Calculated properties

PBEsol on HSE06 geometries gives a silicon–oxygen defect pair (Si_Hf–Oᵢ) in monoclinic HfO₂ [P2₁/c] (charge -1, spin 1/2, about C1 symmetry, nucleus: O with 1 Si at 1.63 Å and 1 Hf at 2.23 Å, part of the defect, 1.98 Å from the atom with the most spin) (remark: this charge is never the stable one) a ¹⁷O A_iso of -64.1 MHz, a ¹⁷O anisotropic hfi parameter (A∥ − a)/2 of -71.6 MHz, a ¹⁷O quadrupolar coupling constant CQ of -5.56 MHz and a spin-up minus spin-down electron count in the atom's Voronoi cell of 0.433 electrons.
PBEsol on HSE06 geometries predicts that an oxygen–silicon divacancy (Vac_O–Vac_Si) in α-quartz SiO₂ (charge -1, spin 1/2, about C1 symmetry, nucleus: O with 2 Si at 1.67 Å, part of the defect, 2.77 Å from the atom with the most spin) has a ¹⁷O A_iso of 1.08 MHz, a ¹⁷O anisotropic hfi parameter (A∥ − a)/2 of -0.25 MHz, a ¹⁷O quadrupolar coupling constant CQ of -7.75 MHz and a spin-up minus spin-down electron count in the atom's Voronoi cell of -0.001 electrons.
DD-PBE0 on HSE06 geometries gives Mn on Zn's site in wurtzite ZnO [P63mc] (charge +2, spin 3/2, about Cs symmetry, nucleus: O with 1 Mn at 1.77 Å and 3 Zn at 2.13 to 2.15 Å, 1.77 Å from the atom with the most spin) a ¹⁷O A_iso of -2.41 MHz, a ¹⁷O anisotropic hfi parameter (A∥ − a)/2 of 7.32 MHz, a ¹⁷O quadrupolar coupling constant CQ of -4.98 MHz and a spin-up minus spin-down electron count in the atom's Voronoi cell of -0.001 electrons.
DD-PBE0 on HSE06 geometries gives a vacancy of Mg in MgO [Fm-3m] (charge +1, spin 3/2, about C2v symmetry, nucleus: O with 6 Mg at 2.07 to 2.15 Å, 2.95 Å from the atom with the most spin, mean of 4 alike) (remark: HSE06, which gave the structure, may spread the hole too far) a ¹⁷O A_iso of -0.66 MHz, a ¹⁷O anisotropic hfi parameter (A∥ − a)/2 of -1.38 MHz, a ¹⁷O quadrupolar coupling constant CQ of -0.64 MHz and a spin-up minus spin-down electron count in the atom's Voronoi cell of 0.021 electrons.